| Compound | Symmetry | Method | Remark | Result |
|---|---|---|---|---|
| RbYTe4 | P4/nbm | r²SCAN+rVV10 | - | mean Bader charge on rubidium atoms 0.79 e; mean Bader charge on yttrium atoms 1.82 e; mean Bader charge on tellurium atoms -0.65 e |
| La4CoSn2 | P21/m | r2SCAN | - | Sn 5s orbital occupancy per atom 1.4; centroid of the occupied Sn 5s PDOS (EF = 0) -7.09 eV; Sn 5p orbital occupancy per atom 3.0; centroid of the occupied Sn 5p PDOS (EF = 0) -1.72 eV |
| Ag2TiI6O18 | R-3 | HSE06 | - | computed Eg (direct) 3.93 eV; computed band gap with SOC 3.73 eV; computed SOC-corrected minimum direct gap 3.80 eV |
| Ca3Zn2In2 | Cmmm | r2SCAN | metallic, and in good metals electrons carry most of the heat | B/G 1.69; P-wave velocity VP 3.95 km/s; sound velocity vT (shear mode) 2.27 km/s; Debye sound velocity vD 2.52 km/s; T_Debye 255 K; minimum lattice thermal conductivity κ_min 0.55 W/(m K) |
| Ba2PdH2S10O34 | P-1 | r2SCAN | - | E_form -1.49 eV per atom |
| La5CoSi2 | Pbam | r2SCAN | - | ħω_p (intraband, unscreened) 2.04 eV; minimum Drude plasma frequency over polarization directions 1.78 eV; lowest bulk plasmon energy 12.49 eV; solar absorptance αs (opaque) 45 %; visible light transmittance of a 10 nm film 23 %; hyperbolic window width 0.00 eV |
| La2CuAlSe5 | Cmc2_1 | r2SCAN | - | distance to the convex hull 29 meV per atom; cohesive energy 4.72 eV per atom; calculated density 5.80 g/cm3 |
| HfTaV2Ge2 | P4mm | r2SCAN | - | EFG Vzz (Hf) -9.38 ×10²¹ V/m²; EFG asymmetry (Hf) 0.00; size of the Hf NMR quadrupolar coupling CQ 764 MHz; maximum hafnium nuclear quadrupole resonance (NQR) frequency 164 MHz; EFG Vzz (Ta) -15.6 ×10²¹ V/m²; EFG asymmetry (Ta) 0.00 |
| LuGa | Cmcm | r2SCAN | - | E_form -0.69 eV per atom |
| NiTiVS4 | Imma | r2SCAN | - | Ni 3d partial density of states at the Fermi level per eV per Ni atom 0.88; Ti 3d partial density of states at the Fermi level per eV per Ti atom 0.30; V 3d partial density of states at the Fermi level per eV per V atom 0.65; S 3p partial density of states at the Fermi level per eV per S atom 0.094 |
| AcNiTcO6 | P312 | r²SCAN+U shifted to the HSE06 gap | - | long-wavelength index of refraction 2.66; electronic contribution to the dielectric constant 7.05; refractive index at a wavelength of 589 nm 3.07; long-wavelength Δn 0.223; Δn(589 nm) 0.101; photon energy hν at the 1 per micron onset of direct absorption 1.31 eV |
| Y2ZrPd9 | P4/mmm | r2SCAN | - | average volume per atom 16.8 A^3/atom |